DFT results

At the DFT-r2SCAN level, neutral ruthenium on the cobalt site in tetragonal As2CoRuSr (I-4m2, no. 119) (25-atom host supercell, chemical potentials taken from the elemental phases) shows an E_f of -0.42 eV. According to PBEsol+SOC, a (001) slab of AgHf (thickness ≈ 13 Å) has a density of states within about 0.2 eV of the Fermi energy of 0.945 states/eV per atom. At the optB88-vdW level, a silver atom occupying a strontium lattice site in orthorhombic Cu3O5Sr2 (Cmmm, no. 65) (1 in every 8 substituted) (remark: doubtful: it includes the strain energy of another functional's geometry) shows a substitution energy E_sub of 6.85 eV. At the PET-OMat-S (machine-learned potential) level, tetragonal AuBr6Cs2Mn(100) (I4/mmm, no. 139) (11.6 Å thick layer) shows an E_surf of 0.05 J/m². According to DFT-PBEsol, tetragonal BaCaSb(001) (P4/nmm, no. 129) (17.6 Å thick layer) has a density of states within about 0.2 eV of the Fermi energy of 1.677 states/eV per atom. At the DFT-r2SCAN level, neutral aluminum on the scandium site in hexagonal AlCu3Sc2 (P63/mmc, no. 194) (36-atom simulation cell) shows a density of states within about 0.4 eV of the Fermi energy of 0.608 states/eV per atom. According to DFT-r2SCAN, vacancy-ordered double perovskite Br6Cs2Sn(111) (18.7 Å thick layer) has an E_vac − E_VBM of 6.55 eV. At the DFT-r2SCAN level, a neutral N vacancy (next to 4 Hf and 2 Nb) in HfNbN2 (Pbcm) (32-atom cell) shows an average nearest-neighbor outward relaxation at the defect site of 0.015 Å and a greatest distance moved by any host atom of 0.051 Å. At the DFT-r2SCAN level, a platinum atom occupying a germanium lattice site (site 2 of 2) in trigonal GePd2 (P31m, no. 157) (1 in every 9 substituted) shows a cell length a of 6.704 Å, a cell parameter along the c axis of 3.517 Å, a mean distance between the dopant and its 9 nearest neighbours of 2.732 Å and a change in average atomic volume of 1.054 %. At the DFT-PBEsol level, cubic CoIrSc2(110) (Fm-3m, no. 225) (8.9 Å thick layer) shows a highest spin moment of any atom of 0.000 μ_B. According to DD-RSH-CAM, In substituting for Cd (site 3 of 3) in MgCd5Te6 (P2) (1 in 10) has a computed width of the largest electronic gap close to E_F of 0.951 eV and a highest spin moment of any atom of 0.197 μ_B. At the DFT-r2SCAN level, triclinic C3Ge4Si7 (P1, no. 1) shows a density of states within about 0.4 eV of the Fermi energy of 0.070 states/eV per atom. According to DFT-r2SCAN, a neutral sulfur-site vacancy in rhombohedral S2Sc4Se (R-3m, no. 166) (28-atom simulation cell) has an average nearest-neighbor outward relaxation at the defect site of -0.059 Å and a greatest distance moved by any host atom of 0.106 Å. According to optPBE-vdW, a sheet of SnTiNb2S8 (Cm) (2 layers) has a density of states within about 0.2 eV of the Fermi energy of 0.415 states/eV per atom. According to DFT-r2SCAN, neutral nickel on the scandium site (6-fold site) in monoclinic Ni4P4Sc3 (C2/m, no. 12) (33-atom simulation cell) has an average nearest-neighbor outward relaxation at the defect site of -0.029 Å and a greatest distance moved by any host atom of 0.073 Å. At the DFT-r2SCAN level, the (100) surface of Fr4RbBr5 (Immm) (5.1 Å film) shows an E_vac − E_VBM of 5.65 eV. At the DFT-r2SCAN level, monoclinic V4W5(001) (C2/m, no. 12) (13.0 Å thick layer) shows an average nearest-neighbour interatomic distance of 2.578 Å, an extent of the slab's atomic coordinates along the surface normal of 12.06 Å and a shortest interatomic distance d_min of 2.511 Å. At the DFT-HSE06 level, tetragonal AlMo4Nb5(110) (P4/mmm, no. 123) (4.6 Å thick layer) shows a work function of 4.51 eV. According to DFT-HSE06, a neutral silicon-site vacancy (site 2 of 3) in orthorhombic BaSi6 (Cmcm, no. 63) (Si-rich environment, 28 atoms per supercell) (remark: doubtful: it includes the strain energy of another functional's geometry) has an E_f of 0.90 eV. According to DFT-HSE06, tetragonal ordered RuGe0.5Sn0.5(110) (P4/mmm, no. 123) (6.5 Å thick layer) has a computed E_g of 0.00 eV. At the DFT-r2SCAN level, a germanium atom occupying an aluminum lattice site (site 1 of 6) in trigonal ordered In0.25Al0.75As0.875Sb0.125 (P3m1, no. 156) (1 in every 18 substituted) shows a cell length a of 4.119 Å, a cell parameter along the c axis of 27.24 Å, a mean distance between the dopant and its 4 nearest neighbours of 2.590 Å and a change in average atomic volume of 0.304 %. According to rMS-RPBEl, a rhenium atom occupying a gallium lattice site in α-Ga2O3 (R-3c, no. 167) (1 in every 16 substituted) (remark: doubtful) has a computed width of the largest electronic gap close to E_F of 2.579 eV. As measured, undoped Ga2O3 (α, corundum, R-3c) has a band gap of 5.1 eV. According to HSE12s, tetragonal Ir4NiRu4(100) (I4/mmm, no. 139) (8.0 Å thick layer) has a density of states within about 0.2 eV of the Fermi energy of 0.845 states/eV per atom. At the DFT-HSE06 level, tetragonal Ir4Pt5(100) (I4/mmm, no. 139) (12.4 Å thick layer) shows a density of states within about 0.2 eV of the Fermi energy of 0.934 states/eV per atom.